Simulation summary

| Compound | Symmetry | Case | Method | Remark | Result |
|---|---|---|---|---|---|
| cubic Y2O3 | - | Cu substituting for Y (Cu_{Y}), charge state -2, at the Y site coordinated by 6 O at 2.25–2.33 Å | r2SCAN | such values missed their lab check | initial-state chemical shift of the oxygen 1s binding energy for one atom 2.0 Å from the centre of the defect, referenced to the perfect lattice -0.30 eV; initial-state chemical shift of the oxygen 1s binding energy for one atom 2.1 Å from the centre of the defect, referenced to the perfect lattice -0.29 eV; initial-state chemical shift of the oxygen 1s binding energy for one atom 2.4 Å from the centre of the defect, referenced to the perfect lattice -1.03 eV; initial-state chemical shift of the oxygen 1s binding energy for one atom 2.6 Å from the centre of the defect, referenced to the perfect lattice -0.96 eV; initial-state chemical shift of the oxygen 1s binding energy for one atom 3.0 Å from the centre of the defect, referenced to the perfect lattice -1.09 eV; initial-state chemical shift of the oxygen 1s binding energy for one atom 3.1 Å from the centre of the defect, referenced to the perfect lattice -1.25 eV |
| hexagonal La2O3 | P-3m1, #164 | vacancy–Si defect pair (V_{O}–Si_{La}), +3 charge state, at the O site coordinated by 6 La (2.73 Å) and the one coordinated by 4 La (2.37–2.45 Å) | r2SCAN | such values missed their lab check | initial-state chemical shift of the oxygen 1s binding energy for one atom 4.7 Å from the centre of the defect, referenced to the perfect lattice 0.98 eV; initial-state chemical shift of the oxygen 1s binding energy for one atom 5.0 Å from the centre of the defect, referenced to the perfect lattice 0.36 eV; initial-state chemical shift of the oxygen 1s binding energy for one atom 5.1 Å from the centre of the defect, referenced to the perfect lattice 0.48 eV |
| monoclinic HfO2 | - | Ag substituting for Hf (Ag_{Hf}), charge state +1 | r2SCAN | such values missed their lab check | initial-state chemical shift of the oxygen 1s binding energy for one atom 3.4 Å from the centre of the defect, referenced to the perfect lattice 0.23 eV; initial-state chemical shift of the oxygen 1s binding energy for one atom 3.6 Å from the centre of the defect, referenced to the perfect lattice 0.22 eV; initial-state chemical shift of the oxygen 1s binding energy for one atom 4.3 Å from the centre of the defect, referenced to the perfect lattice 0.49 eV |
| ordered Hf0.5Zr0.5O2 | Pc, #7 | Ga–C defect pair (Ga_{Hf}–C_{O}), polar orthorhombic phase, alternating Hf/Zr (001) layers, charge state +3, O site coordinated by 2 Zr (2.04–2.16 Å) and 1 Hf (2.13 Å) | r2SCAN | such values missed their lab check | initial-state chemical shift of the oxygen 1s binding energy for one atom 3.0 Å from the centre of the defect, referenced to the perfect lattice 0.50 eV; initial-state chemical shift of the O 1s binding energy with respect to the defect-free host, averaged over 2 atoms located 3.4 Å from the center of the defect 0.53 eV; initial-state chemical shift of the oxygen 1s binding energy for one atom 3.9 Å from the centre of the defect, referenced to the perfect lattice 0.76 eV; initial-state chemical shift of the oxygen 1s binding energy for one atom 5.0 Å from the centre of the defect, referenced to the perfect lattice 0.65 eV; initial-state chemical shift of the oxygen 1s binding energy for one atom 5.3 Å from the centre of the defect, referenced to the perfect lattice 0.77 eV |
| HfSiO4 | I4_1/amd, #141 | vacancy–La defect pair (V_{O}–La_{Hf}), charge state -1 | r2SCAN | such values missed their lab check | initial-state chemical shift of the oxygen 1s binding energy for one atom 2.3 Å from the centre of the defect, referenced to the perfect lattice -0.42 eV; initial-state chemical shift of the O 1s binding energy with respect to the defect-free host, averaged over 2 atoms located 2.5 Å from the center of the defect -0.54 eV; initial-state chemical shift of the O 1s binding energy with respect to the defect-free host, averaged over 2 atoms located 2.6 Å from the center of the defect -0.72 eV; initial-state O 1s core-level shift (CLS, binding-energy scale) from the perfect lattice for one atom in the shell 3.3 Å from the defect center, ranked 3rd of the shell's 3 site classes by decreasing value -0.76 eV; initial-state O 1s core-level binding energy shift relative to the pristine crystal for an atom 3.3 Å from the defect center (2nd highest value among 3 inequivalent site types at that distance) -0.61 eV; initial-state O 1s core-level binding energy shift relative to pristine bulk, averaged over 2 atoms at 3.3 Å from the defect center (highest value among 3 inequivalent site types at that distance) -0.10 eV |
| monoclinic ZrO2 | P2_1/c, #14 | O–Ti defect pair (O_{i}–Ti_{Zr}), charge state +2 | r2SCAN | such values missed their lab check | initial-state chemical shift of the oxygen 1s binding energy for one atom 2.8 Å from the centre of the defect, referenced to the perfect lattice 0.74 eV; initial-state chemical shift of the oxygen 1s binding energy for one atom 2.9 Å from the centre of the defect, referenced to the perfect lattice 0.75 eV; initial-state chemical shift of the oxygen 1s binding energy for one atom 3.1 Å from the centre of the defect, referenced to the perfect lattice 0.31 eV; initial-state chemical shift of the oxygen 1s binding energy for one atom 3.2 Å from the centre of the defect, referenced to the perfect lattice 0.36 eV; initial-state chemical shift of the oxygen 1s binding energy for one atom 3.5 Å from the centre of the defect, referenced to the perfect lattice 0.43 eV; initial-state chemical shift of the oxygen 1s binding energy for one atom 3.8 Å from the centre of the defect, referenced to the perfect lattice 0.27 eV |
| ZrSiO4 | I4_1/amd, #141 | H–vacancy defect pair (H_{i}–V_{Zr}), charge state -1 | r2SCAN | such values missed their lab check | initial-state chemical shift of the oxygen 1s binding energy for one atom 3.6 Å from the centre of the defect, referenced to the perfect lattice -0.24 eV; initial-state chemical shift of the silicon 2p binding energy for one atom 3.6 Å from the centre of the defect, referenced to the perfect lattice -0.79 eV; initial-state chemical shift of the oxygen 1s binding energy for one atom 3.7 Å from the centre of the defect, referenced to the perfect lattice -0.10 eV |
| C-type Sc2O3 | - | vacancy–Al defect pair (V_{O}–Al_{Sc}), charge state +2, at the Sc site coordinated by 6 O at 2.08–2.16 Å | r2SCAN | such values missed their lab check | initial-state chemical shift of the oxygen 1s binding energy for one atom 3.3 Å from the centre of the defect, referenced to the perfect lattice 0.69 eV; initial-state O 1s BE shift vs. pristine bulk (one atom at 4.4 Å from the defect center, lower-valued of 2 distinct environments there) 0.43 eV; O 1s BE shift vs. defect-free bulk in the initial-state approximation (single atom 4.4 Å from the defect centre, higher-valued of 2 environments at this distance) 0.68 eV; initial-state chemical shift of the oxygen 1s binding energy for one atom 4.7 Å from the centre of the defect, referenced to the perfect lattice 0.70 eV; initial-state chemical shift of the oxygen 1s binding energy for one atom 5.1 Å from the centre of the defect, referenced to the perfect lattice 0.66 eV |